crystal; symmetry; method; remark; result
CrLa3S6; #58; DFT (r2SCAN); -; "Nv at 300 K 9.4e+18 cm^-3; valence-band separation Ev1 − Ev2 within the VBM spin channel 0.03 eV; energy distance to the opposite-spin VBM 0.05 eV"
HfZrRu2; P4/mmm; DFT (r2SCAN); -; "mean Bader atomic volume of hafnium 13.1 Å3; mean Bader atomic volume of zirconium 12.8 Å3; mean Bader atomic volume of ruthenium 21.2 Å3"
Pt4RhLa7; #8; DFT (r2SCAN); -; "G 15.7 GPa; modulus of elasticity in tension 43.2 GPa; negative ratio of transverse to axial strain 0.38; D_calc 8.76 g cm⁻³; bulk modulus B 57.4 GPa; AU 1.6"
NiMgSi; #129; DFT (r2SCAN); -; "mean Bader effective charge QB of Mg 1.59 e; mean Bader effective charge QB of Ni -0.71 e; mean Bader effective charge QB of Si -0.88 e"
C2H7O8P2Yb; #2; r2SCAN+rVV10; -; ytterbium site moment 0.95 μB
PdRh5; #123; DFT (r2SCAN); -; "width of the hyperbolic region 0.00 eV; ⟨ε2^inter⟩ (800–2500 nm) 76"
Sm6RuO12; R-3; hybrid DFT (HSE06); 4f levels left out; theoretical energy gap 1.03 eV
InNi3La2Si4; #115; DFT (r2SCAN); -; "magnitude of the In quadrupole coupling constant 110 MHz; highest ν_NQR(In) 18.3 MHz"